First-principles data

Within ωB97M-V/C-PCM//B3LYP-D4, the aqueous cleavage of the Zr-O bond of Zr(OH)2F-OZr(OH)3 (a cluster model of ZrO2) by HF (3 further explicit waters, etchant at 1 mol/L, a second alternative to the lowest path found, a path on which the metal first binds the new group) (remark: this method missed its lab check; the metal has fewer neighbors than in many solids, so may react far more easily than its film; the metal may hold too few waters; ωB97M-V's barriers on metals are below measured ones; forms with a further bridge, which can be much lower, were left out) is found to have a Gibbs energy of activation at 25 °C taken as the largest increase from the reactants or any preceding minimum of 60.3 kJ/mol.
Within B2GP-PLYP-D3(BJ)//ωB97X-D3(BJ), fragmentation of a free Al(NH$_{2}$) molecule into Al⁺ + NH$_{2}$⁻ by inelastic electron scattering (remark: not checked against measurements) is found to have a thermodynamic energy threshold E$_{thr}$ at 0 K of 9.56 eV.
Within rev-vdW-DF2, MoCl* on O-precovered Mo(110), 10.7 O nm⁻² (simulation cell of 1.12 nm² in the surface plane) (remark: this method missed its lab check on clean surfaces; the layer rearranges into a higher form than its reference, and a lower one may exist; the layer has a lower arrangement that the search missed) is found to have a formation energy w.r.t. Mo(s) + HCl(g) + H$_{2}$(g) of -0.07 eV and an adsorption energy penalty vs. the clean surface (positive = weaker binding) of 0.66 eV.
Within HSE06 on r2SCAN+rVV10 geometries, an m-HfO$_{2}$ (001) slab in vacuum (P21/c, 4 cation layers) (with 2 adsorbed H$_{2}$O per face in a 26 Å² surface unit cell) (remark: not checked against measurements) is found to have a ΔE vs. bulk m-phase (P21/c) and free H$_{2}$O at 0 K of 13.2 meV per cation.
Within HSE06, a F$_{\mathrm{i}}$ center in tetragonal perovskite BaTiO$_{3}$ (remark: the perfect host is probably unstable at 0 K; the guest may have taken a host atom's site; this charge state isn't settled) is found to have a minimum F–Ti interatomic distance in charge state +3 of 2.12 angstrom.
A Ru$_{\mathrm{Zr}}$ center in monoclinic ZrO$_{2}$ in P2$_{1}$/c (μ$_{tot}$(q = -2) = 0 μB, μ$_{tot}$(q = -3) = 1 μB) was studied in HSE06 (remark: one charge is never the lowest (negative U)), where its ΔQ (-2/-3) equals 10.73 amu^½ Å and its maximum atomic displacement between charge states -2 and -3 equals 1.00 angstrom.
aqueous [Hf(O2)(OH)4(H2O)]²⁻ (pentagonal bipyramidal, singlet, ligand bound by 2 O; ligand, in any protonation state: peroxide) was studied in ωB97M-V/SMD//B3LYP-D4 with 12 explicit outer waters, where its sum of IAO charges on the outer-shell water molecules equals -0.75 e.
The reaction [C6H5S]* + Ru(tmm)(CO)3 → [C6H5S]Ru(tmm)(CO)2* + CO (Ru(tmm)(CO)3 = tricarbonyl(trimethylenemethane)ruthenium) at a full inhibitor layer of benzenethiol (bound by PhSH → C6H5S* + ½ H2; 5.4 per nm²), less one molecule per cell, on clean Cu(111) (1.48 nm² surface unit cell, gas-phase pressure of 10 Pa) was studied in transition-state theory on rev-vdW-DF2//r2SCAN+rVV10 (remark: not checked against measurements; a lower path may exist; from a constrained structure, not a true saddle; with estimated vibrations), where its lg(k/s⁻¹) for the reaction starting from the adsorbed state, 250 °C equals -32.0.
Within optB88-vdW//rev-vdW-DF2, CH$_{3}$NH$_{2}$(a) → CH$_{3}$NH(a) + H(a) on Al$_{3}$Sc(111)-Al/Sc (remark: the same calculation in rev-vdW-DF2 missed its lab check) is found to have an activation energy from the adsorbed reactant of 1.16 eV and a transition-state energy relative to the gas-phase reactant of -0.03 eV.
Within LDA, layered hexagonal (held flat) GaN with B on 20.8% of the cation sites (stress-free, one quasi-random Ga38B10N48 cell) (remark: not checked against measurements) is found to have an energy relative to the wurtzite-type (B4) structure of 429.8 meV per formula unit.
O_As substitutional defect at a 90° Shockley partial with Ga core in GaAs in F$\bar{4}$3m (Burgers vector 1/6⟨112⟩, line along ⟨110⟩, glide plane (111), core structure: glide set, with the double-period reconstruction, one defect per 16.0 Å of line) was studied in r2SCAN, where its distance between O and its closest neighboring atom at the core, charge +1 equals 1.95 angstrom, its Löwdin atomic charge of O at the dislocation core (defect charge state +1) equals -0.68 e, its core-centre distance of the minimum-energy site, charge +1 equals 1.0 angstrom and its excess Voronoi volume of its most stable site in the clean dislocation core, for charge state +1 equals 2.0 %.
Within transition-state theory on optB88-vdW//r2SCAN+rVV10, MoO2Cl2 adsorbed on a full inhibitor layer of butylphosphonic acid (bound by BuPO3H2 → PC4H10O3* + ½ H2; 5.7 per nm²) on clean Ru(0001) (lateral cell area: 1.57 nm²) (remark: not checked against measurements; the adsorbed precursor is ionized, so this holds only at about one per cell; the reference layer relaxed to a lower form; with estimated vibrations) is found to have an Arrhenius E$_{a}$ for molecular desorption at 400 °C of 0.88 eV, a common logarithm of k$_{des}$ in s⁻¹ for the molecularly adsorbed species leaving intact at 250 °C of 7.9, a common logarithm of k$_{des}$ in s⁻¹ for the molecularly adsorbed species leaving intact at 400 °C of 9.9 and a common logarithm of k$_{des}$ in s⁻¹ for the molecularly adsorbed species leaving intact at 550 °C of 11.0.